Simulation summary

[DFT (r2SCAN)] Ge [Fd-3m], ordered alloy with As on 1 of 16 Ge sites, neutral Ge15As cell of symmetry F-43m (remark: good to about 1 Å³): volume change per As atom relative to the pure host = 5.6 Å³
[DFT-PBEsol] hydroxylated α-cristobalite SiO₂(101) (single silanols, 4.9 OH/nm²), band of the rock of CH3 bonded to N (the 2nd highest in wavenumber of 3 such; 3 modes per cell) at the reacting site after the step Mg-O-H* + Hf(NMe2)4 → Mg-O-Hf(NMe2)3* + HNMe2 (earlier: MgCp2 binds at O-H and loses Cp as CpH, then H2O replaces the grafted group's Cp with OH, releasing CpH), simulation cell of 1.6 nm² (remark: not checked against measurements; the product may have lower forms): IIR per cell (E ⊥ surface) = 3.9 km/mol
[r2SCAN on r2SCAN+rVV10 geometries] clean Al(111), surface Al atom (bonded to 9 Al, and to F of the adsorbate; 0.3 Å above the adsorbate-free surface's top heavy atom) beside reacted SF6 (split into F3S (with no bond to the surface) and 3 × F (on Al)), 0.91 nm⁻² coverage (remark: other products may be lower): atoms-in-molecules (AIM) charge on Al in the ground state = 0.87 e, final-state partial charge on Al from Bader analysis, including the charge of the core hole = -0.32 e
[rev-vdW-DF2] clean Ni(111), ordered monolayer of the carboxylic acid C7H5F9O2 (R-COOH → RCOO* + ½ H2, R = 1H,1H,2H,2H-perfluorohexyl), packing density 2.4 molecules/nm², 1 per supercell: number of gauche defects in the chains = 0 per cell, mean number of surface anchoring bonds = 2 per molecule, mean bond length between adsorbate O and surface Ni = 1.94 Å
[a mean-field microkinetic model on RPBE//rev-vdW-DF2 (worse than guessing on published processes)] thermal ALD of W on W(110) from WCl5, then SiH4, doses: 10 Pa for 2 s then 100 Pa for 10 s, with 5 s purges (remark: this model missed its lab check; some by-products' volatility is assumed): T_min of the ALD window (scan range 50–400 °C) = 350 °C
[HSE06 ΔSCF on r2SCAN+rVV10 geometries] silicon (100) surface in the 2×1 reconstruction with one hydrogen atom bonded to each dimer atom, Mo atom (in Cl4HMo; bonded to H and 4 Cl) of reacted MoOCl4 (split into Cl4Mo (on H) and O (on Si)), 0.85 nm⁻² coverage (remark: its lab check passed, but had no case like this; its calibration, in a metal, may not carry over; other products may be lower; less sure, as electrons probably drifted into a level that the hole pulls down; about the mean of a spin-split line; less sure for a transition metal in a compound): Mo 3d5/2 binding energy (referenced to the vacuum level of the adsorbate-free surface, calibrated to one measured line) = 235.91 eV
[DFT (r2SCAN)] amorphous indium gallium zinc oxide with an atomic ratio of In:Ga:Zn = 3:2:1, In atom (with a share of the trapped electrons; neighbours O at 2.17, 2.19, 2.19 and 2.36 Å; nearest metal In at 2.88 Å; 2.01 Å from the defect) at an O vacancy holding one H (charge -1; as H on metal; the missing O was bonded to 3 In; nearest metals In at 1.9 Å, In at 2.0 Å, In at 2.4 Å, In at 3.0 Å and Ga at 3.5 Å) (remark: not checked against measurements; a learned potential made the glass; metals trap two of the electrons, and in HSE06 such forms are almost never as stable as charge +1; without the cell's charged background, about 0.2 eV higher per unit of positive charge; with the core hole its sign may differ): initial-state ΔBE(In 1s) vs. the In mean in the defect-free film = 0.36 eV, initial-state In 1s core-level shift (CLS) from the same atom's binding energy in the pristine structure = 0.52 eV
[HSE06 on r2SCAN geometries] Se-doped AlP (F-43m, 7.6×10²⁰ cm⁻³, 3.12% of P sites substituted), periodic charge-neutral doping, pristine r2SCAN lattice constants, SOC not included (remark: not checked against measurements): host-core-aligned shift of the valence band maximum (VBM) with doping = -0.057 eV, Bloch spectral weight of the VB edge = 99 %, Se character at the top of the valence band = 1.4 %, CBM energy of the doped crystal relative to the pristine CBM, after alignment at the host cores = -0.068 eV, Bloch spectral weight of the CB edge = 99 %, Se-projected weight of the conduction-band edge = 2.0 %
[DFT (r2SCAN)] amorphous indium gallium zinc oxide with an atomic ratio of In:Ga:Zn = 2:3:1, Ga atom (bonded to 4 O; 1.93 Å from the defect) at an O vacancy (charge +2; the missing O was bonded to 1 In and 2 Ga; nearest metals Ga at 1.9 Å, In at 2.0 Å, Ga at 2.2 Å, In at 2.9 Å and Ga at 3.6 Å) (remark: such values missed their lab check; a learned potential made the glass; includes a lasting rearrangement of the glass): C_Q(⁷¹Ga) = -13.1 MHz, EFG asymmetry parameter η = 0.61
[DFT (r2SCAN)] monoclinic hafnium dioxide, Mg–H complex (Mg(Hf)–Hᵢ), M_tot = 0 μ_B at q = +1, M_tot = 1 μ_B at q = 0 (remark: one charge is never the lowest (negative U); this method missed its lab check): (+/0) thermodynamic transition level above the valence band edge = 0.38 eV, (+/0) thermodynamic transition level below the conduction band edge = 4.21 eV
[RPBE] PtAl₂ (platinum dialuminide) [Fm-3m, cubic], C1 (fluorite) structure, pulled along [100] with a hydrostatic tensile preload held at 2 GPa, other stresses relaxed, stress and strain net of the preload (remark: past the first instability in r2SCAN): σ_true at 25% tensile strain = 17.6 GPa, σ_true at 27.5% tensile strain = 19.5 GPa, σ_true at 30% tensile strain = 21.2 GPa, σ_true at 32.5% tensile strain = 23.1 GPa, σ_true at 35% tensile strain = 24.9 GPa, σ_true at 37.5% tensile strain = 26.4 GPa
[harmonic transition-state theory on RPBE//rev-vdW-DF2] Si₃H₈(ads) → SiH₃SiH₂(ads) + SiH₃(ads) on iPr-dad-precovered Ni/Si-terminated NiSi(111) (0.6 iPr-dad per nm²), 1.54 nm² cell, iPr-dad: 1,4-diisopropyl-1,4-diazabutadiene (remark: an adsorbed state may be short-lived; a lower path, on which other bonds change too, may exist; the reactant is unbound in this method, so this means little): log10 k_fwd (s⁻¹) at 200 °C = 2.2, log10 k_fwd (s⁻¹) at 300 °C = 3.6, log10 k_fwd (s⁻¹) at 400 °C = 4.6